Q: What does r2SCAN give for an O atom (bonded to 1 Ga and 2 Zn; 3.44 Å from the defect) at an O vacancy holding one H (charge -1; as H on metal; the missing O was bonded to 2 Ga and 1 Zn; nearest metals In at 1.8 Å, Zn at 2.1 Å, Ga at 2.7 Å, In at 3.0 Å and Ga at 3.1 Å) in amorphous mixed oxide of indium, gallium and zinc in the atomic proportions 1:1:2 (remark: such values missed their lab check; a learned potential made the glass; it may ionize in a larger cell; metals trap two of the electrons, and in HSE06 such forms are almost never as stable as charge +1)?
A: The ¹⁷O QCC (C_Q) is 5.54 MHz and the asymmetry parameter η of the electric field gradient tensor is 0.35.

Q: What does a collision-limit estimate on ωB97M(2)//PBE0-D3(BJ) give for the gas-phase reaction Ag(hfac)(N2) → Ag(hfac) + N2 (hfac: hexafluoroacetylacetonato) (remark: not checked against measurements)?
A: The upper-bound log10 k(p→∞) at 200 °C, with k in s⁻¹ is 12.2 and the upper-bound log10 k(p→∞) at 300 °C, with k in s⁻¹ is 13.0.

Q: What does PBEsol on r²SCAN+rVV10 geometries give for a shorted capacitor of tetragonal (P4mm) BaTiO3 (001) between TiN(001) electrodes (16 cation planes thick, ending in TiO2 below and BaO above, rock-salt TiN strained to fit the film, abrupt single-domain model, polarized away from the top interface) (remark: the same calculation in HSE06 missed its lab check; the electrode is strained by up to 6.1%; carriers spilled into the film in r2SCAN+rVV10, so barriers and fields reflect a pinned band edge, not the interface; rough, as the potential in the film isn't linear)?
A: The electron SBH at the interface on the tail side of the polarization vector is -0.52 eV, the n-type SBH (polarization into the interface) is -0.09 eV, the hole injection barrier at the electrode from which the polarization points away is 2.35 eV and the φBp at the interface where P points from the film into the electrode is 1.92 eV.

Q: What does HSE06 give for a native oxygen interstitial in ZnGaInO4 (P2/m, #10) (with its cations ordered, net spin 1 μB at charge -1 and 0 μB at charge -2) (remark: one charge is never the lowest (negative U); such energies were too low in their lab check)?
A: The vertical optical ionization energy, electron to the conduction band, initial charge state -2 is 2.01 eV and the vertical optical emission energy, defect to valence band, charge -2 before capture is 1.01 eV.

Q: What does PBEsol ΔSCF on HSE06 geometries give for a C atom (bonded to 1 H at 1.11 Å and 3 Si at 1.90 to 1.91 Å; bonded to the added H; 3.6 Å into the 4H-SiC from the interface at the Si face (0001) of 4H-SiC) at interstitial H (charge +1; 4.5 Å into the 4H-SiC from the interface at the Si face (0001) of 4H-SiC) in a stack of SiO2 on the polar faces of 4H-SiC (remark: atoms' shifts narrowly missed their lab check; one small model of the interface)?
A: The C 1s core-level shift (CLS) referenced to the same atom in the defect-free cell is 1.05 eV, the initial-state component of the C 1s CLS vs. the same atom in the defect-free cell is 1.07 eV and the final-state (screening) contribution to the C 1s binding energy shift relative to the same atom in the defect-free structure is -0.02 eV.

Q: What does PBEsol (partly with r²SCAN force constants) + T-matrix and Boltzmann transport give for substitutional lead on the germanium site in zinc-blende GeSi (F-43m, #216) (ordered model, neutral, 1e20 defects/cm³) (remark: the same calculation in r2SCAN missed its lab check; the real, disordered material conducts heat much less well)?
A: The κ_lat at 300 K with the defects modeled as pure mass disorder is 42.6 W/(m·K) and the lattice thermal conductivity κL at 300 K including only the force-constant perturbation of the defect is 85.3 W/(m·K).

Q: What does r2SCAN give for a Zn atom (neighbours O at 1.89, 1.96 and 1.97 Å; nearest metal Zn at 2.58 Å; 1.96 Å from the defect) at an O vacancy holding one H (charge 0; as H on metal; the missing O was bonded to 4 Zn; nearest metals Zn at 2.0 Å, Zn at 2.0 Å, Zn at 2.0 Å, Zn at 2.2 Å and Zn at 3.2 Å) in amorphous In-Ga-Zn oxide (In:Ga:Zn = 1:3:6) (remark: not checked against measurements; a learned potential made the glass; it may ionize in a larger cell; the isotropic part lacks core polarization; this form is never the stable one in HSE06)?
A: The contact hyperfine coupling to the Zn-67 nucleus is 268 MHz, the smallest-magnitude principal value of the ⁶⁷Zn hyperfine tensor is 257 MHz, the principal ⁶⁷Zn HFCC (middle in magnitude) is 260 MHz and the principal ⁶⁷Zn hyperfine coupling constant of largest magnitude is 287 MHz.

Task: estimate the r²SCAN+rVV10 result for the reaction Ru(C6H6)(chd·H)* + H2 → Ru(chd·H)(H2)* + C6H6 (with the co-reactant's H-H bond parted) on amorphous Si3N4 with 4.3 NH2 and 4.3 NH per nm², carrying the product of N-H* + Ru(C6H6)(chd) → N-Ru(C6H6)(chd·H)* (1.16 nm² cell) (remark: one patch of a glass that a learned potential made; the precursor's own reaction is doubtful; the slab has a lower form).
Answer: Ru–H separation at the saddle point for the bond that forms 2.44 angstrom, Ru-C interatomic distance at the TS geometry (shorter of two bonds broken in the reaction) 2.15 angstrom, ruthenium–carbon distance in the transition state for the longer of the two such bonds broken in the reaction 2.20 angstrom, lower bound on ν_imag of the transition state 285 cm-1 and zero-point energy difference between the transition state and the separated reactants 0.11 eV

Q: What does PBE0-D3(BJ)//ωB97X-D3(BJ) give for gaseous Mo(allyl)3 (name: tris(allyl)molybdenum) (remark: not checked against measurements; a ground state's spin is unsure)?
A: The first adiabatic ionization energy is 6.36 eV.

Task: estimate the r²SCAN+rVV10//rev-vdW-DF2 result for MoOF4(a) → MoF4(a) + O(a) on the Mo(110) facet (remark: the same calculation in rev-vdW-DF2 missed its lab check; the barrier may be too low, as DFT didn't follow the whole path; it probably has a faster way to split).
Answer: forward activation barrier from the adsorbed reactant 0.12 eV and TS energy vs. gas-phase reactant -4.07 eV

Task: estimate the one-shot HSE06 on r²SCAN+rVV10 orbitals and geometries result for a free-standing (001) slab of polar orthorhombic (Pca21) ZrO2 with 6 cation layers (polar axis c, 1×2 cell, with 2 × (OH⁻ added on the positive face and H⁺ added on the negative face), doped with 2 N for O and 1 O vacancy per 53 Å² cell, dopants in the middle layers) (remark: not checked against measurements; the doped film is only metastable; sensitive to the arrangement of H; the k-mesh can miss a band edge).
Answer: ionization potential (IP) on the positive-polarization side 6.14 eV, IE of the P⁻ face 5.05 eV, electron affinity E_vac − EC on the side with positive bound polarization charge 2.55 eV, electron affinity of the negative polar surface 1.46 eV and calculated electronic band gap (counting any surface states) 3.6 eV

Q: What does r²SCAN+rVV10 give for the reaction Si-O + H2O → Si-OH + H-O of one molecule with one Si-O bond in amorphous Si28B6P4O75 (BPSG, 3 B : 2 P : 14 Si) (at one 1.62 Å bond picked for a low transition state, with the attacked Si bonded to 4 O, and the leaving O to 2 Si at an angle of 133° to the bond, with the molecule beside it, before it reacts) (remark: the glass is a bond-switching model)?
A: The Bader effective charge of the Si being attacked is 3.28 e, the Bader charge on the leaving O atom is -1.62 e, the Bader effective charge of the O atom originating from the molecule is -1.41 e and the QTAIM charge of the transferred H atom is 0.70 e.

Q: What does scalar-relativistic r²SCAN give for a free pair of neutral rubidium and gold atoms (lowest electronic state found, spin-unrestricted)?
A: The ⟨S²⟩ at 0.35 Å is 6.02, the ⟨S²⟩ at 0.4 Å is 6.02, the ⟨S²⟩ at 0.45 Å is 1.01, the ⟨S²⟩ at 0.5 Å is 2.01, the ⟨S²⟩ at 0.6 Å is 2.01 and the ⟨S²⟩ at 0.7 Å is 2.01.

Q: What does ωB97M-V//ωB97X-D3(BJ) give for the gas-phase dissociative ionization e⁻ + Si(O)MeF → SiOF + CH3⁺ + 2 e⁻ (remark: not checked against measurements)?
A: The thermochemical threshold at 0 K is 13.55 eV.

Q: What does scalar-relativistic ωB97M-V give for a free pair of neutral gallium and platinum atoms (lowest electronic state found, relative to the separate atoms) (remark: not checked against measurements)?
A: The interatomic potential at 0.35 Å is 8368.0 eV, the interatomic potential at 0.4 Å is 5708.7 eV, the interatomic potential at 0.45 Å is 4026.1 eV, the interatomic potential at 0.5 Å is 2891.2 eV, the interatomic potential at 0.6 Å is 1513.9 eV and the interatomic potential at 0.7 Å is 834.1 eV.

Task: estimate the ωB97M-V/SMD//B3LYP-D4 result for the third transition state in the aqueous cleavage of the Si-O bond of Si(OSiH3)3-OH (a cluster model of SiO2) by HF with H3PO4 (3 further explicit waters, etchant at 1 mol/L, its parts already together, associative path; at this point: 2 H transfers).
Answer: Wiberg bond order (WBO) of the silicon–oxygen bond to the leaving group 0.66, charge of the central Si in Knizia's intrinsic atomic orbital scheme 1.90 e and IAO atomic charge on the departing O atom -0.84 e

Task: estimate the r²SCAN+rVV10 result for the band of the bend of OH bonded to Si (mixed with the Si-O stretch of OH bonded to Si; motion of the slab's own bonds; the highest in wavenumber of 3 such; one mode per cell) at the reacting site after the step Hf-O-H* + ZrCl4 → Hf-O-ZrCl3* + HCl (earlier: HfCl4 binds at O-H and loses Cl as HCl, then H2O replaces the grafted group's Cl with OH, releasing HCl (three times)) on α-cristobalite SiO2(101) with 4.9 single silanols per nm² (1.6 nm² cell) (remark: such values missed their lab check in r2SCAN+rVV10; the product may have lower forms).
Answer: harmonic normal-mode frequency 1002 cm-1

Task: estimate the r²SCAN ΔSCF on r²SCAN+rVV10 geometries result for an O atom (bonded to Ta of the surface) of reacted O3 (split into 3 × O (on Ta)) on clean c-TaN(100) with a distorted structure (coverage 0.65 per nm²) (remark: its lab check passed, but had no case like this; the thin slab distorts; the surface is metastable, as it has a lower form; the slab is probably too thin, so it may be 0.4 eV off; other products may be lower).
Answer: Fermi-referenced O 1s XPS binding energy calibrated to a single measured peak 529.92 eV

Task: estimate the r²SCAN + SOC result for V3B2 (P4/mbm, #127) (remark: not checked against measurements).
Answer: spin-summed Fermi surface area 22.1 Å⁻², Fermi velocity averaged over the Fermi surface 4.66 ×10⁵ m/s and DOS at EF 0.308 states/(eV atom)

Task: estimate the ωB97X-D3(BJ) result for gaseous Bi(SiH3)2⁺ (singlet, cation of: bis(silyl)bismuth).
Answer: Bi Hirshfeld charge 0.61 e and Hirshfeld charge on each silyl ligand 0.20 e

Task: estimate the B2GP-PLYP-D3(BJ)//ωB97X-D3(BJ) result for dissociative electron attachment to gas-phase W(PF3) giving PF3⁻ and W (remark: not checked against measurements; includes a large, rough spin-orbit shift; a ground state's spin is unsure).
Answer: thermochemical threshold at 0 K 1.50 eV

Task: estimate the r²SCAN-D4//ωB97X-D3(BJ) result for the gas-phase ion-pair formation e⁻ + Ru(NMe2) → Ru⁺ + NMe2⁻ + e⁻ (remark: not checked against measurements; an atom's spin-orbit lowering may be too small).
Answer: thermochemical threshold at 0 K 9.41 eV

Q: What does HSE06 on r²SCAN geometries give for an O atom (bonded to 2 In and 1 Ga; 3.61 Å from the defect) at interstitial H (charge -1; as a hydroxyl; nearest metals In at 2.6 Å, In at 2.8 Å, In at 2.8 Å, In at 2.9 Å and Ga at 3.0 Å) in amorphous In-Ga oxide (In:Ga = 3:1) (remark: such values missed their lab check; a learned potential made the glass; the structure isn't a minimum in HSE06; it may ionize in a larger cell; metals trap two of the electrons, and in HSE06 such forms are almost never as stable as charge +1; includes a lasting rearrangement of the glass)?
A: The ¹⁷O QCC (C_Q) is 5.89 MHz.

Q: What does r2SCAN give for the fcc Rh(111) / melt-quenched TiN (≈ 10 Å) / fcc Rh(111) trilayer (mean of 3 small samples, listed from the bottom up, close-packed rows parallel, the two leads twinned) (remark: this method missed its lab check; a learned potential made the glass; the film is partly ordered; it has moments that may be an artifact)?
A: The rigid-separation work at the weakest cleavage plane is 3.43 J m⁻² and the relaxed work of separation at the weakest unrelaxed cut is 2.55 J m⁻².

Task: estimate the r2SCAN result for the 96 O atoms in amorphous mixed oxide of indium, gallium and zinc in the atomic proportions 3:1:2 (defect-free, quenched sample 6) (remark: such values missed their lab check; a learned potential made the glass).
Answer: mean absolute C_Q(¹⁷O) (all sites) 2.95 MHz, site-averaged magnitude of the ¹⁷O NMR quadrupolar coupling C_Q (27 sites with 3 metal atoms in the first coordination shell) 4.39 MHz and site-averaged magnitude of the ¹⁷O NMR quadrupolar coupling C_Q (67 sites with 4 metal atoms in the first coordination shell) 2.39 MHz

Q: What does ωB97X-D3(BJ) give for the transition state of the gas-phase ligand exchange Ta(CH3)3Cl2 + SiH2Cl2 → Ta(CH3)2Cl3 + SiH2ClCH3 (singlet path)?
A: The distance between the Ta and C atoms of the bond being broken is 2.21 angstrom, the MBO of the breaking Ta–C bond is 0.83, the distance between the Si and Cl atoms of the bond being broken is 2.21 angstrom, the MBO of the breaking Si–Cl bond is 0.82, the forming Ta–Cl bond length is 2.71 angstrom and the MBO(Ta···Cl) for the bond being formed is 0.35.

Q: What does optB88-vdW//rev-vdW-DF2 give for Ti(CH3CH(CH3)O)3 adsorbed on Si-terminated C49-TiSi2(021) (axes a < c < b) (remark: the same calculation in rev-vdW-DF2 missed its lab check)?
A: The ΔEf [Ti(s), CH4(g), H2O(g), H2(g) reference] is 0.80 eV.

Task: estimate the HSE06 result for a missing nitrogen atom paired with a missing boron atom in zinc-blende BN (charge +1, spin 1/2, about Cs symmetry, nucleus: B with 4 N at 1.52 to 1.59 Å, 1.52 Å from the atom with the most spin) (remark: in a test radical the isotropic part was over 25% off the all-electron value).
Answer: smallest-magnitude principal value of the ¹¹B hyperfine tensor -13.3 MHz, intermediate-magnitude principal value of the ¹¹B hyperfine tensor -20.6 MHz, boron-11 HFC principal value (largest in magnitude) -21.4 MHz and core spin-polarisation contribution to the ¹¹B Fermi contact term 2.13 MHz

Q: What does rev-vdW-DF2 give for atomic N on the Rh(111) surface (1.8 N atoms/nm², most stable site)?
A: The wavenumber ν̃ of the lowest of three localised nitrogen vibrations in a static lattice is 468 cm-1, the second lowest of the three N normal-mode frequencies in a rigid host is 471 cm-1 and the ν_max(N) (highest of 3 modes, fixed host) is 525 cm-1.

Q: What does ωB97X-D3(BJ) give for gaseous MoCp2(OH)2⁻ (quartet, rearranged, anion of: bis(cyclopentadienyl)dihydroxomolybdenum) (remark: a ground state's spin is unsure)?
A: The minimum internuclear distance r_min(Mo–C) is 2.343 angstrom and the minimum internuclear distance r_min(Mo–O) is 2.012 angstrom.

Task: estimate the LAK ΔSCF on r²SCAN geometries result for an O atom (of a hydroxyl; neighbours In at 2.09 Å (which has 5 O), In at 2.19 Å (6 O); H at 0.985 Å; 0.98 Å from the defect) at interstitial H (charge +1; as a hydroxyl; nearest metals In at 2.5 Å, In at 2.7 Å, In at 2.7 Å, In at 2.9 Å and Ga at 2.9 Å) in amorphous mixed oxide of indium, gallium and zinc in the atomic proportions 3:2:1 (remark: a learned potential made the glass; without the cell's charged background, about 0.2 eV higher per unit of positive charge).
Answer: EB(O 1s) − ⟨EB(O 1s, defect-free film)⟩ 1.44 eV

Task: estimate the r²SCAN+rVV10 result for one K atom on free-standing pristine monolayer 1T-PtS2 (at the transition state for passing through) (remark: the spin state depends on the k-mesh).
Answer: site-projected moment of K (Hirshfeld scheme) 0.04 Bohr magnetons and net magnetic moment (spin) 3 Bohr magnetons